According to Boltzmann equation in r2SCAN+rVV10, with Cu's mass set to 107.9, orthorhombic Cu$_{2}$SiTe$_{3}$ (space group Cmc2$_{1}$, No. 36) (temperature: 300, mass of: Cu, mass: 107.9) has a r2SCAN Boltzmann-transport lattice thermal conductivity κ$_{lat}$ at 300 K, averaged over x, y and z, with the mass of one element artificially changed of 5.02 W/(m·K), a largest eigenvalue of κ$_{lat}$ (r2SCAN, phonon BTE, T = 300 K, one element's mass altered) of 5.21 W/(m·K), a lattice thermal conductivity along the least conductive direction at 300 K (BTE, r2SCAN, one element's atomic mass modified) of 4.82 W/(m·K), a r2SCAN-BTE phonon thermal conductivity anisotropy factor (highest/lowest direction) at 300 K after changing the atomic mass of one element of 1.08, a mean phonon thermal conductivity of the isotopically pure crystal at 300 K from the Boltzmann transport equation in r2SCAN, with the mass of one element altered of 5.09 W/(m·K) and a mean fractional linewidth ⟨Γ/ω⟩ at T = 300 K from the phonon BTE (r2SCAN, one element assigned a different mass) of 1.60 %.
According to Boltzmann equation in r2SCAN+rVV10, with S's mass set to 127.6, emplectite (CuBiS$_{2}$) (temperature: 300, mass of: S, mass: 127.6) has a r2SCAN Boltzmann-transport lattice thermal conductivity κ$_{lat}$ at 300 K, averaged over x, y and z, with the mass of one element artificially changed of 2.00 W/(m·K), a largest eigenvalue of κ$_{lat}$ (r2SCAN, phonon BTE, T = 300 K, one element's mass altered) of 2.68 W/(m·K), a lattice thermal conductivity along the least conductive direction at 300 K (BTE, r2SCAN, one element's atomic mass modified) of 1.26 W/(m·K), a r2SCAN-BTE phonon thermal conductivity anisotropy factor (highest/lowest direction) at 300 K after changing the atomic mass of one element of 2.13, a mean phonon thermal conductivity of the isotopically pure crystal at 300 K from the Boltzmann transport equation in r2SCAN, with the mass of one element altered of 2.01 W/(m·K) and a mean fractional linewidth ⟨Γ/ω⟩ at T = 300 K from the phonon BTE (r2SCAN, one element assigned a different mass) of 3.02 %.
According to Boltzmann equation in r2SCAN, with Si's mass set to 65.4, chalcopyrite zinc silicon nitride (temperature: 300, mass of: Si, mass: 65.4) has a r2SCAN Boltzmann-transport lattice thermal conductivity κ$_{lat}$ at 300 K, averaged over x, y and z, with the mass of one element artificially changed of 60.32 W/(m·K), a largest eigenvalue of κ$_{lat}$ (r2SCAN, phonon BTE, T = 300 K, one element's mass altered) of 65.46 W/(m·K), a lattice thermal conductivity along the least conductive direction at 300 K (BTE, r2SCAN, one element's atomic mass modified) of 57.74 W/(m·K), a r2SCAN-BTE phonon thermal conductivity anisotropy factor (highest/lowest direction) at 300 K after changing the atomic mass of one element of 1.13, a mean phonon thermal conductivity of the isotopically pure crystal at 300 K from the Boltzmann transport equation in r2SCAN, with the mass of one element altered of 64.18 W/(m·K) and a mean fractional linewidth ⟨Γ/ω⟩ at T = 300 K from the phonon BTE (r2SCAN, one element assigned a different mass) of 0.69 %.
At the Boltzmann equation in r2SCAN+rVV10, with Ag's mass set to 197 level, tetragonal GaCd$_{2}$AgTe$_{4}$ (space group I-42m, No. 121) (temperature: 300, mass of: Ag, mass: 197.0) shows a r2SCAN Boltzmann-transport lattice thermal conductivity κ$_{lat}$ at 300 K, averaged over x, y and z, with the mass of one element artificially changed of 1.65 W/(m·K), a largest eigenvalue of κ$_{lat}$ (r2SCAN, phonon BTE, T = 300 K, one element's mass altered) of 1.66 W/(m·K), a lattice thermal conductivity along the least conductive direction at 300 K (BTE, r2SCAN, one element's atomic mass modified) of 1.64 W/(m·K), a r2SCAN-BTE phonon thermal conductivity anisotropy factor (highest/lowest direction) at 300 K after changing the atomic mass of one element of 1.02, a mean phonon thermal conductivity of the isotopically pure crystal at 300 K from the Boltzmann transport equation in r2SCAN, with the mass of one element altered of 1.66 W/(m·K) and a mean fractional linewidth ⟨Γ/ω⟩ at T = 300 K from the phonon BTE (r2SCAN, one element assigned a different mass) of 2.83 %.
At the Boltzmann equation in r2SCAN, with Be's mass set to 112 level, rhombohedral beryllium aluminate (space group R-3, No. 148) (temperature: 300, mass of: Be, mass: 112.0) shows a r2SCAN Boltzmann-transport lattice thermal conductivity κ$_{lat}$ at 300 K, averaged over x, y and z, with the mass of one element artificially changed of 21.39 W/(m·K), a largest eigenvalue of κ$_{lat}$ (r2SCAN, phonon BTE, T = 300 K, one element's mass altered) of 27.66 W/(m·K), a lattice thermal conductivity along the least conductive direction at 300 K (BTE, r2SCAN, one element's atomic mass modified) of 18.25 W/(m·K), a r2SCAN-BTE phonon thermal conductivity anisotropy factor (highest/lowest direction) at 300 K after changing the atomic mass of one element of 1.52, a mean phonon thermal conductivity of the isotopically pure crystal at 300 K from the Boltzmann transport equation in r2SCAN, with the mass of one element altered of 21.40 W/(m·K) and a mean fractional linewidth ⟨Γ/ω⟩ at T = 300 K from the phonon BTE (r2SCAN, one element assigned a different mass) of 0.73 %.
At the Boltzmann equation in r2SCAN, with Zn's mass set to 24.3 level, rhombohedral ordered Mg$_{0.75}$Zn$_{0.25}$O$_{2}$ (space group R-3, No. 148) (temperature: 300, mass of: Zn, mass: 24.3) shows a r2SCAN Boltzmann-transport lattice thermal conductivity κ$_{lat}$ at 300 K, averaged over x, y and z, with the mass of one element artificially changed of 29.22 W/(m·K), a largest eigenvalue of κ$_{lat}$ (r2SCAN, phonon BTE, T = 300 K, one element's mass altered) of 29.81 W/(m·K), a lattice thermal conductivity along the least conductive direction at 300 K (BTE, r2SCAN, one element's atomic mass modified) of 28.93 W/(m·K), a r2SCAN-BTE phonon thermal conductivity anisotropy factor (highest/lowest direction) at 300 K after changing the atomic mass of one element of 1.03, a mean phonon thermal conductivity of the isotopically pure crystal at 300 K from the Boltzmann transport equation in r2SCAN, with the mass of one element altered of 30.68 W/(m·K) and a mean fractional linewidth ⟨Γ/ω⟩ at T = 300 K from the phonon BTE (r2SCAN, one element assigned a different mass) of 0.90 %.
At the Boltzmann equation in r2SCAN+rVV10, with Ir's mass set to 114.8 level, trigonal IrSiSe$_{3}$ (space group P-31m, No. 162) (temperature: 300, mass of: Ir, mass: 114.8) shows a r2SCAN Boltzmann-transport lattice thermal conductivity κ$_{lat}$ at 300 K, averaged over x, y and z, with the mass of one element artificially changed of 22.43 W/(m·K), a largest eigenvalue of κ$_{lat}$ (r2SCAN, phonon BTE, T = 300 K, one element's mass altered) of 32.81 W/(m·K), a lattice thermal conductivity along the least conductive direction at 300 K (BTE, r2SCAN, one element's atomic mass modified) of 1.67 W/(m·K), a r2SCAN-BTE phonon thermal conductivity anisotropy factor (highest/lowest direction) at 300 K after changing the atomic mass of one element of 19.65, a mean phonon thermal conductivity of the isotopically pure crystal at 300 K from the Boltzmann transport equation in r2SCAN, with the mass of one element altered of 23.21 W/(m·K) and a mean fractional linewidth ⟨Γ/ω⟩ at T = 300 K from the phonon BTE (r2SCAN, one element assigned a different mass) of 0.41 %.
At the Boltzmann equation in r2SCAN+rVV10, with Ga's mass set to 27 level, orthorhombic ordered Ga$_{0.2}$Al$_{0.8}$As (space group Cmc2$_{1}$, No. 36) (temperature: 300, mass of: Ga, mass: 27.0) shows a r2SCAN Boltzmann-transport lattice thermal conductivity κ$_{lat}$ at 300 K, averaged over x, y and z, with the mass of one element artificially changed of 63.21 W/(m·K), a largest eigenvalue of κ$_{lat}$ (r2SCAN, phonon BTE, T = 300 K, one element's mass altered) of 67.65 W/(m·K), a lattice thermal conductivity along the least conductive direction at 300 K (BTE, r2SCAN, one element's atomic mass modified) of 55.07 W/(m·K), a r2SCAN-BTE phonon thermal conductivity anisotropy factor (highest/lowest direction) at 300 K after changing the atomic mass of one element of 1.23, a mean phonon thermal conductivity of the isotopically pure crystal at 300 K from the Boltzmann transport equation in r2SCAN, with the mass of one element altered of 63.35 W/(m·K) and a mean fractional linewidth ⟨Γ/ω⟩ at T = 300 K from the phonon BTE (r2SCAN, one element assigned a different mass) of 0.28 %.
According to Boltzmann equation in r2SCAN, with H's mass set to 19, cubic Sn$_{2}$Ca$_{6}$NH (space group Fm-3m, No. 225) (temperature: 300, mass of: H, mass: 19.0) has a r2SCAN Boltzmann-transport lattice thermal conductivity κ$_{lat}$ at 300 K, averaged over x, y and z, with the mass of one element artificially changed of 3.35 W/(m·K), a largest eigenvalue of κ$_{lat}$ (r2SCAN, phonon BTE, T = 300 K, one element's mass altered) of 3.35 W/(m·K), a lattice thermal conductivity along the least conductive direction at 300 K (BTE, r2SCAN, one element's atomic mass modified) of 3.35 W/(m·K), a r2SCAN-BTE phonon thermal conductivity anisotropy factor (highest/lowest direction) at 300 K after changing the atomic mass of one element of 1.00, a mean phonon thermal conductivity of the isotopically pure crystal at 300 K from the Boltzmann transport equation in r2SCAN, with the mass of one element altered of 3.40 W/(m·K) and a mean fractional linewidth ⟨Γ/ω⟩ at T = 300 K from the phonon BTE (r2SCAN, one element assigned a different mass) of 2.33 %.
According to Boltzmann equation in r2SCAN, with Mg's mass set to 50.9, NiAs-type magnesium selenide (temperature: 300, mass of: Mg, mass: 50.9) has a r2SCAN Boltzmann-transport lattice thermal conductivity κ$_{lat}$ at 300 K, averaged over x, y and z, with the mass of one element artificially changed of 4.20 W/(m·K), a largest eigenvalue of κ$_{lat}$ (r2SCAN, phonon BTE, T = 300 K, one element's mass altered) of 5.07 W/(m·K), a lattice thermal conductivity along the least conductive direction at 300 K (BTE, r2SCAN, one element's atomic mass modified) of 3.76 W/(m·K), a r2SCAN-BTE phonon thermal conductivity anisotropy factor (highest/lowest direction) at 300 K after changing the atomic mass of one element of 1.35, a mean phonon thermal conductivity of the isotopically pure crystal at 300 K from the Boltzmann transport equation in r2SCAN, with the mass of one element altered of 4.37 W/(m·K) and a mean fractional linewidth ⟨Γ/ω⟩ at T = 300 K from the phonon BTE (r2SCAN, one element assigned a different mass) of 2.14 %.
At the Boltzmann equation in r2SCAN, with Ga's mass set to 27 level, YGa(BO3)2 (space group R-3) (temperature: 300, grain: 20, mass of: Ga, mass: 27.0) shows a r2SCAN Boltzmann-transport lattice thermal conductivity κ$_{lat}$ at 300 K, averaged over x, y and z, with the mass of one element artificially changed of 10.40 W/(m·K), a largest eigenvalue of κ$_{lat}$ (r2SCAN, phonon BTE, T = 300 K, one element's mass altered) of 10.87 W/(m·K), a lattice thermal conductivity along the least conductive direction at 300 K (BTE, r2SCAN, one element's atomic mass modified) of 9.45 W/(m·K), a r2SCAN-BTE phonon thermal conductivity anisotropy factor (highest/lowest direction) at 300 K after changing the atomic mass of one element of 1.15, a mean phonon thermal conductivity of the isotopically pure crystal at 300 K from the Boltzmann transport equation in r2SCAN, with the mass of one element altered of 10.48 W/(m·K) and a mean fractional linewidth ⟨Γ/ω⟩ at T = 300 K from the phonon BTE (r2SCAN, one element assigned a different mass) of 1.48 %.
According to Boltzmann equation in r2SCAN+rVV10, with Si's mass set to 72.6, tetragonal Al$_{2}$SiTe (space group I-42d, No. 122) (temperature: 300, mass of: Si, mass: 72.6) has a r2SCAN Boltzmann-transport lattice thermal conductivity κ$_{lat}$ at 300 K, averaged over x, y and z, with the mass of one element artificially changed of 23.31 W/(m·K), a largest eigenvalue of κ$_{lat}$ (r2SCAN, phonon BTE, T = 300 K, one element's mass altered) of 24.05 W/(m·K), a lattice thermal conductivity along the least conductive direction at 300 K (BTE, r2SCAN, one element's atomic mass modified) of 21.81 W/(m·K), a r2SCAN-BTE phonon thermal conductivity anisotropy factor (highest/lowest direction) at 300 K after changing the atomic mass of one element of 1.10, a mean phonon thermal conductivity of the isotopically pure crystal at 300 K from the Boltzmann transport equation in r2SCAN, with the mass of one element altered of 24.17 W/(m·K) and a mean fractional linewidth ⟨Γ/ω⟩ at T = 300 K from the phonon BTE (r2SCAN, one element assigned a different mass) of 0.74 %.
According to Boltzmann equation in r2SCAN, with Pd's mass set to 195.1, tetragonal Sn$_{2}$PtPdZr$_{2}$ (space group P-4m2, No. 115) (temperature: 300, mass of: Pd, mass: 195.1) has a r2SCAN Boltzmann-transport lattice thermal conductivity κ$_{lat}$ at 300 K, averaged over x, y and z, with the mass of one element artificially changed of 14.34 W/(m·K), a largest eigenvalue of κ$_{lat}$ (r2SCAN, phonon BTE, T = 300 K, one element's mass altered) of 14.37 W/(m·K), a lattice thermal conductivity along the least conductive direction at 300 K (BTE, r2SCAN, one element's atomic mass modified) of 14.26 W/(m·K), a r2SCAN-BTE phonon thermal conductivity anisotropy factor (highest/lowest direction) at 300 K after changing the atomic mass of one element of 1.01, a mean phonon thermal conductivity of the isotopically pure crystal at 300 K from the Boltzmann transport equation in r2SCAN, with the mass of one element altered of 15.29 W/(m·K) and a mean fractional linewidth ⟨Γ/ω⟩ at T = 300 K from the phonon BTE (r2SCAN, one element assigned a different mass) of 0.37 %.
At the Boltzmann equation in r2SCAN+rVV10, with Ni's mass set to 193.2 level, trigonal PtNiSe$_{2}$Br$_{2}$ (space group P-3m1, No. 164) (temperature: 300, mass of: Ni, mass: 193.2) (remark: without scattering by spins) shows a r2SCAN Boltzmann-transport lattice thermal conductivity κ$_{lat}$ at 300 K, averaged over x, y and z, with the mass of one element artificially changed of 14.60 W/(m·K), a largest eigenvalue of κ$_{lat}$ (r2SCAN, phonon BTE, T = 300 K, one element's mass altered) of 21.62 W/(m·K), a lattice thermal conductivity along the least conductive direction at 300 K (BTE, r2SCAN, one element's atomic mass modified) of 0.57 W/(m·K), a r2SCAN-BTE phonon thermal conductivity anisotropy factor (highest/lowest direction) at 300 K after changing the atomic mass of one element of 37.80, a mean phonon thermal conductivity of the isotopically pure crystal at 300 K from the Boltzmann transport equation in r2SCAN, with the mass of one element altered of 15.30 W/(m·K) and a BTE-calculated LTC along the a axis at 300 K using r2SCAN with one element assigned a different mass of 21.62 W/(m·K).
According to Boltzmann equation in r2SCAN, with B's mass set to 27, tetragonal AlBN$_{2}$ (space group P-4m2, No. 115) (temperature: 300, grain: 20, mass of: B, mass: 27.0) has a r2SCAN Boltzmann-transport lattice thermal conductivity κ$_{lat}$ at 300 K, averaged over x, y and z, with the mass of one element artificially changed of 62.28 W/(m·K), a largest eigenvalue of κ$_{lat}$ (r2SCAN, phonon BTE, T = 300 K, one element's mass altered) of 69.55 W/(m·K), a lattice thermal conductivity along the least conductive direction at 300 K (BTE, r2SCAN, one element's atomic mass modified) of 47.73 W/(m·K), a r2SCAN-BTE phonon thermal conductivity anisotropy factor (highest/lowest direction) at 300 K after changing the atomic mass of one element of 1.46, a mean phonon thermal conductivity of the isotopically pure crystal at 300 K from the Boltzmann transport equation in r2SCAN, with the mass of one element altered of 68.14 W/(m·K) and a mean fractional linewidth ⟨Γ/ω⟩ at T = 300 K from the phonon BTE (r2SCAN, one element assigned a different mass) of 0.72 %.
At the Boltzmann equation in r2SCAN, with Al's mass set to 9 level, tetragonal Al$_{2}$GeSe (space group I-42d, No. 122) (temperature: 300, mass of: Al, mass: 9.0) shows a r2SCAN Boltzmann-transport lattice thermal conductivity κ$_{lat}$ at 300 K, averaged over x, y and z, with the mass of one element artificially changed of 33.46 W/(m·K), a largest eigenvalue of κ$_{lat}$ (r2SCAN, phonon BTE, T = 300 K, one element's mass altered) of 34.93 W/(m·K), a lattice thermal conductivity along the least conductive direction at 300 K (BTE, r2SCAN, one element's atomic mass modified) of 30.51 W/(m·K), a r2SCAN-BTE phonon thermal conductivity anisotropy factor (highest/lowest direction) at 300 K after changing the atomic mass of one element of 1.14, a mean phonon thermal conductivity of the isotopically pure crystal at 300 K from the Boltzmann transport equation in r2SCAN, with the mass of one element altered of 41.11 W/(m·K) and a mean fractional linewidth ⟨Γ/ω⟩ at T = 300 K from the phonon BTE (r2SCAN, one element assigned a different mass) of 0.70 %.
At the Boltzmann equation in r2SCAN, with Pt's mass set to 72.6 level, tetragonal PtGe$_{2}$O$_{6}$ (space group P4$_{2}$/mnm, No. 136) (temperature: 300, mass of: Pt, mass: 72.6) shows a r2SCAN Boltzmann-transport lattice thermal conductivity κ$_{lat}$ at 300 K, averaged over x, y and z, with the mass of one element artificially changed of 37.11 W/(m·K), a largest eigenvalue of κ$_{lat}$ (r2SCAN, phonon BTE, T = 300 K, one element's mass altered) of 44.27 W/(m·K), a lattice thermal conductivity along the least conductive direction at 300 K (BTE, r2SCAN, one element's atomic mass modified) of 33.53 W/(m·K), a r2SCAN-BTE phonon thermal conductivity anisotropy factor (highest/lowest direction) at 300 K after changing the atomic mass of one element of 1.32, a mean phonon thermal conductivity of the isotopically pure crystal at 300 K from the Boltzmann transport equation in r2SCAN, with the mass of one element altered of 39.14 W/(m·K) and a mean fractional linewidth ⟨Γ/ω⟩ at T = 300 K from the phonon BTE (r2SCAN, one element assigned a different mass) of 0.67 %.
According to Boltzmann equation in r2SCAN, with Be's mass set to 4, rhombohedral BeSiO$_{3}$ (space group R-3c, No. 167) (temperature: 300, mass of: Be, mass: 4.0) has a r2SCAN Boltzmann-transport lattice thermal conductivity κ$_{lat}$ at 300 K, averaged over x, y and z, with the mass of one element artificially changed of 14.66 W/(m·K), a largest eigenvalue of κ$_{lat}$ (r2SCAN, phonon BTE, T = 300 K, one element's mass altered) of 17.24 W/(m·K), a lattice thermal conductivity along the least conductive direction at 300 K (BTE, r2SCAN, one element's atomic mass modified) of 13.38 W/(m·K), a r2SCAN-BTE phonon thermal conductivity anisotropy factor (highest/lowest direction) at 300 K after changing the atomic mass of one element of 1.29, a mean phonon thermal conductivity of the isotopically pure crystal at 300 K from the Boltzmann transport equation in r2SCAN, with the mass of one element altered of 14.69 W/(m·K) and a mean fractional linewidth ⟨Γ/ω⟩ at T = 300 K from the phonon BTE (r2SCAN, one element assigned a different mass) of 6.72 %.
According to Boltzmann equation in r2SCAN, with N's mass set to 75, hexagonal actinium nitride (space group P6$_{3}$mc, No. 186) (temperature: 300, mass of: N, mass: 75.0) has a r2SCAN Boltzmann-transport lattice thermal conductivity κ$_{lat}$ at 300 K, averaged over x, y and z, with the mass of one element artificially changed of 9.89 W/(m·K), a largest eigenvalue of κ$_{lat}$ (r2SCAN, phonon BTE, T = 300 K, one element's mass altered) of 11.68 W/(m·K), a lattice thermal conductivity along the least conductive direction at 300 K (BTE, r2SCAN, one element's atomic mass modified) of 8.99 W/(m·K), a r2SCAN-BTE phonon thermal conductivity anisotropy factor (highest/lowest direction) at 300 K after changing the atomic mass of one element of 1.30, a mean phonon thermal conductivity of the isotopically pure crystal at 300 K from the Boltzmann transport equation in r2SCAN, with the mass of one element altered of 9.89 W/(m·K) and a mean fractional linewidth ⟨Γ/ω⟩ at T = 300 K from the phonon BTE (r2SCAN, one element assigned a different mass) of 1.20 %.
According to Boltzmann equation in r2SCAN, with Hf's mass set to 18, hafnon (hafnium silicate) (temperature: 300, mass of: Hf, mass: 18.0) has a r2SCAN Boltzmann-transport lattice thermal conductivity κ$_{lat}$ at 300 K, averaged over x, y and z, with the mass of one element artificially changed of 32.65 W/(m·K), a largest eigenvalue of κ$_{lat}$ (r2SCAN, phonon BTE, T = 300 K, one element's mass altered) of 35.69 W/(m·K), a lattice thermal conductivity along the least conductive direction at 300 K (BTE, r2SCAN, one element's atomic mass modified) of 31.13 W/(m·K), a r2SCAN-BTE phonon thermal conductivity anisotropy factor (highest/lowest direction) at 300 K after changing the atomic mass of one element of 1.15, a mean phonon thermal conductivity of the isotopically pure crystal at 300 K from the Boltzmann transport equation in r2SCAN, with the mass of one element altered of 32.80 W/(m·K) and a mean fractional linewidth ⟨Γ/ω⟩ at T = 300 K from the phonon BTE (r2SCAN, one element assigned a different mass) of 0.85 %.
At the Boltzmann equation in r2SCAN, with O's mass set to 24 level, hexagonal calcium oxide (space group P6$_{3}$/mmc, No. 194) (temperature: 300, grain: 20, mass of: O, mass: 24.0) shows a r2SCAN Boltzmann-transport lattice thermal conductivity κ$_{lat}$ at 300 K, averaged over x, y and z, with the mass of one element artificially changed of 44.97 W/(m·K), a largest eigenvalue of κ$_{lat}$ (r2SCAN, phonon BTE, T = 300 K, one element's mass altered) of 66.77 W/(m·K), a lattice thermal conductivity along the least conductive direction at 300 K (BTE, r2SCAN, one element's atomic mass modified) of 34.08 W/(m·K), a r2SCAN-BTE phonon thermal conductivity anisotropy factor (highest/lowest direction) at 300 K after changing the atomic mass of one element of 1.96, a mean phonon thermal conductivity of the isotopically pure crystal at 300 K from the Boltzmann transport equation in r2SCAN, with the mass of one element altered of 46.26 W/(m·K) and a mean fractional linewidth ⟨Γ/ω⟩ at T = 300 K from the phonon BTE (r2SCAN, one element assigned a different mass) of 0.84 %.
According to Boltzmann equation in r2SCAN, with Hg's mass set to 112.4, orthorhombic HgAs$_{2}$ (space group Pna2$_{1}$, No. 33) (temperature: 300, mass of: Hg, mass: 112.4) has a r2SCAN Boltzmann-transport lattice thermal conductivity κ$_{lat}$ at 300 K, averaged over x, y and z, with the mass of one element artificially changed of 1.00 W/(m·K), a largest eigenvalue of κ$_{lat}$ (r2SCAN, phonon BTE, T = 300 K, one element's mass altered) of 1.11 W/(m·K), a lattice thermal conductivity along the least conductive direction at 300 K (BTE, r2SCAN, one element's atomic mass modified) of 0.76 W/(m·K), a r2SCAN-BTE phonon thermal conductivity anisotropy factor (highest/lowest direction) at 300 K after changing the atomic mass of one element of 1.46, a mean phonon thermal conductivity of the isotopically pure crystal at 300 K from the Boltzmann transport equation in r2SCAN, with the mass of one element altered of 1.00 W/(m·K) and a mean fractional linewidth ⟨Γ/ω⟩ at T = 300 K from the phonon BTE (r2SCAN, one element assigned a different mass) of 3.80 %.
At the Boltzmann equation in r2SCAN, with Be's mass set to 28 level, rhombohedral BeB$_{2}$O$_{4}$ (space group R-3, No. 148) (temperature: 300, mass of: Be, mass: 28.0) shows a r2SCAN Boltzmann-transport lattice thermal conductivity κ$_{lat}$ at 300 K, averaged over x, y and z, with the mass of one element artificially changed of 69.48 W/(m·K), a largest eigenvalue of κ$_{lat}$ (r2SCAN, phonon BTE, T = 300 K, one element's mass altered) of 89.93 W/(m·K), a lattice thermal conductivity along the least conductive direction at 300 K (BTE, r2SCAN, one element's atomic mass modified) of 59.26 W/(m·K), a r2SCAN-BTE phonon thermal conductivity anisotropy factor (highest/lowest direction) at 300 K after changing the atomic mass of one element of 1.52, a mean phonon thermal conductivity of the isotopically pure crystal at 300 K from the Boltzmann transport equation in r2SCAN, with the mass of one element altered of 69.95 W/(m·K) and a mean fractional linewidth ⟨Γ/ω⟩ at T = 300 K from the phonon BTE (r2SCAN, one element assigned a different mass) of 0.36 %.
At the Boltzmann equation in r2SCAN+rVV10, with Sc's mass set to 175 level, ScSiTe3 (space group R-3) (temperature: 300, mass of: Sc, mass: 175.0) (remark: relaxed again to a c axis 8% shorter than its try's) shows a r2SCAN Boltzmann-transport lattice thermal conductivity κ$_{lat}$ at 300 K, averaged over x, y and z, with the mass of one element artificially changed of 3.96 W/(m·K), a largest eigenvalue of κ$_{lat}$ (r2SCAN, phonon BTE, T = 300 K, one element's mass altered) of 5.44 W/(m·K), a lattice thermal conductivity along the least conductive direction at 300 K (BTE, r2SCAN, one element's atomic mass modified) of 0.98 W/(m·K), a r2SCAN-BTE phonon thermal conductivity anisotropy factor (highest/lowest direction) at 300 K after changing the atomic mass of one element of 5.56, a mean phonon thermal conductivity of the isotopically pure crystal at 300 K from the Boltzmann transport equation in r2SCAN, with the mass of one element altered of 4.02 W/(m·K) and a mean fractional linewidth ⟨Γ/ω⟩ at T = 300 K from the phonon BTE (r2SCAN, one element assigned a different mass) of 0.77 %.